Simulation summary

## aluminum chromium tantalum oxide Al7CrTa16O48 (Cmmm)
DFT (r2SCAN) results
calculated energy gap: 0.5 eV

## NaTl3Ag2Mg2Hg2S10 (C222)
DFT (r2SCAN) results
calculated energy gap: 0.6 eV

## KBa3Sn2TaO10 (I4mm)
hybrid DFT (HSE06) results
calculated energy gap: 3.2 eV

## Lu2AgCuS4 (P3m1)
DFT (r2SCAN) results
calculated energy gap: 1.9 eV

## Mg2AsN3 (Cmc2_1)
QSGW results
calculated energy gap: 5.6 eV

## ordered Ga0.5Al0.5Sb (P-4m2)
an optimally tuned hybrid with spin-orbit coupling results
calculated energy gap: 1.2 eV

## Y4As2S3 (P-3m1)
hybrid DFT (HSE06) results
calculated energy gap: 1.3 eV

## zirconium tin oxide ZrSn2O6 (Pbcn)
DFT (r2SCAN) results
calculated energy gap: 3.3 eV

## strontium lead oxide Sr2Pb3O8 (C2/m)
hybrid DFT (HSE06) results
calculated energy gap: 2.5 eV

## Sb3O4F7 (P2_1/m)
hybrid DFT (HSE06) results
calculated energy gap: 3.8 eV

## V14Mo14O76Te (P1)
hybrid DFT (HSE06) results
calculated energy gap: 1.5 eV

## PdGe23N32 (R-3m)
r2SCANh results
calculated energy gap: 3.4 eV

## Dy2MgGeO6 (P2_1/c)
hybrid DFT (HSE06) results
remark: 4f levels left out
calculated energy gap: 6.7 eV

## Li4GeSe4 (Pnma)
r2SCAN+rVV10 results
calculated energy gap: 2.0 eV

## LiYMo6S8 (P-1)
hybrid DFT (HSE06) results
calculated energy gap: 1.3 eV

## VMoO5(OH) (P-1)
hybrid DFT (HSE06) results
calculated energy gap: 3.9 eV